Computed values

Ag₂HgPbTe₄ (#121)
functional: GGA-PBEsol
lowest optical phonon at the zone centre (negative if imaginary): 25.77 cm⁻¹

Be₂Sn₂PAs₃ (#5), +3% biaxial strain in the (001) plane, other dimensions held
functional: PET-OMAD-S (machine-learned potential)
lowest optical phonon at the zone centre (negative if imaginary): 83.34 cm⁻¹

Hf₃VC₄ (#221)
functional: HSE06 hybrid DFT
lowest optical phonon at the zone centre (negative if imaginary): -155.6 cm⁻¹

AuAgF₆ (#149)
functional: GGA-PBEsol
lowest optical phonon at the zone centre (negative if imaginary): 74.84 cm⁻¹

Zn₂Si₂PSb₃ (#5)
functional: r2SCAN meta-GGA
lowest optical phonon at the zone centre (negative if imaginary): 68.03 cm⁻¹

BaCuIn₃ (#221)
functional: HSE06 hybrid DFT
lowest optical phonon at the zone centre (negative if imaginary): -50.24 cm⁻¹

Mg2TiO4 (P-3m1), +1.5% shear strain between [1-100] and [0001]
functional: r2SCAN meta-GGA
lowest optical phonon at the zone centre (negative if imaginary): 94.43 cm⁻¹
mean electronic relative permittivity: 3.286
long-wavelength refractive index (mean over directions): 1.813
measured: unstrained Mg2TiO4 (cubic, Fd-3m): refractive index 1.959 (at 589 nm)

Hg₅S₂Te₃ (#119)
functional: GGA-PBEsol
lowest optical phonon at the zone centre (negative if imaginary): 13.03 cm⁻¹
mean lattice thermal conductivity at 300 K: 0.507 W/(m K)
lattice thermal conductivity across the c axis at 300 K: 0.547 W/(m K)
mean lattice thermal conductivity at 300 K with a single isotope of each element: 0.508 W/(m K)

W₄S₇Se (#8)
functional: rVV10
lowest optical phonon at the zone centre (negative if imaginary): 23.36 cm⁻¹

VInAsF₆ (#143), on the lattice of VInSbF6
functional: MACE-MPA-0 (machine-learned potential)
lowest optical phonon at the zone centre (negative if imaginary): 45.72 cm⁻¹

CsRbPtH₂ (#160)
functional: GGA-PBEsol
lowest optical phonon at the zone centre (negative if imaginary): 53.80 cm⁻¹
mean electronic relative permittivity: 3.457
long-wavelength refractive index (mean over directions): 1.859
birefringence (extraordinary less ordinary index): -0.088

Mg2ZnCdSe4 (I-4)
functional: r2SCAN meta-GGA
lowest optical phonon at the zone centre (negative if imaginary): 63.21 cm⁻¹
mean electronic relative permittivity: 5.178
long-wavelength refractive index (mean over directions): 2.275
birefringence (extraordinary less ordinary index): 0.010